DFT results

Calculations on gas-phase ZrH₃(SH) fragmenting into ZrH₂(SH) and atomic hydrogen with r2SCAN-D4//ωB97X-D3(BJ) (remark: not checked against measurements) yield an energy required to break the bond at T = 0 K of 2.95 eV.

With optB88-vdW//rev-vdW-DF2, we obtain for the reaction Ru(acac)2(CO)2* → Ru(CH3C(O)CHC(CH2)O)(acac)(CO)2* + H* on Ru(0001) precovered with 1.3 acac per nm² (1.59 nm² cell, acac: acetylacetonate) (remark: the same calculation in rev-vdW-DF2 missed its lab check on clean surfaces' barriers; the barrier may be too high, as the path starts above the reactants' lowest state; any barrier to entering the layer is left out) a saddle-point energy with respect to the gaseous reactant of -2.39 eV.

Calculations on alpha-Ti (space group P63/mmc) with PBEsol + Boltzmann transport with electron-phonon scattering (remark: the lattice has imaginary phonons at 295 K in one or more functionals) yield an a-axis phonon-limited resistivity at 295 K of 49.1 uOhm cm, an electron-phonon resistivity at 295 K along [001] of 47.2 uOhm cm, a phonon-limited resistivity 3/Tr(σ) at 295 K of 48.5 uOhm cm and a phonon-limited electron mean free path at 295 K, calculated as ρλ divided by the phonon-limited resistivity of 2.33 nm.

With r2SCAN+rVV10//rev-vdW-DF2, we obtain for the reaction MoI* + H* → Mo* + HI* on Si-terminated tetragonal MoSi2(112) (remark: the same calculation in rev-vdW-DF2 missed its lab check; the top lies below the separated reactants or products) a reaction barrier referenced to the separately adsorbed reactants of 2.73 eV.

With ωB97M-V//PBE0-D3(BJ), we obtain for gaseous Fe(iPr-fmd)2 (iPr-fmd: N,N'-diisopropylformamidinato) a ground-state spin multiplicity, M = 2S + 1 of 5.

Calculations on hydrogen displaced off-center from the nickel lattice site in NiSi (nickel silicide) (space group Pnma, No. 62) with RPBE + defect scattering theory (remark: not checked against measurements) yield a direction-averaged residual resistivity per atomic percent in the dilute limit of 14.0 μΩ cm per at.%.

Calculations on the band of the Si-O stretch of OH bonded to Hf and Si (mixed with the motion of the slab's own bonds; one mode per cell) at the reacting site after the step O-HfCl3* + N2H4 → O-HfCl2(NHNH2)* + HCl (earlier: HfCl4 binds at O-H and loses Cl as HCl) on α-cristobalite SiO2(101) with 4.9 single silanols per nm² (1.6 nm² cell) with PBEsol (remark: not checked against measurements; the product may have lower forms) yield an absolute IR intensity A per cell (E-field perpendicular to the surface) of 61 km/mol.

With HSE06 on r2SCAN geometries, we obtain for an O atom (bonded to 1 In, 1 Ga and 1 Zn; 3.85 Å from the defect) at interstitial H (charge -1; as a hydroxyl; nearest metals Zn at 2.3 Å, In at 2.4 Å, Zn at 2.4 Å, Zn at 2.5 Å and Zn at 2.8 Å) in amorphous-phase InGaZnO₄ (remark: such values missed their lab check; a learned potential made the glass; it may ionize in a larger cell; metals trap two of the electrons, and in HSE06 such forms are almost never as stable as charge +1; includes a lasting rearrangement of the glass) an oxygen-17 quadrupolar coupling C_Q of 5.15 MHz.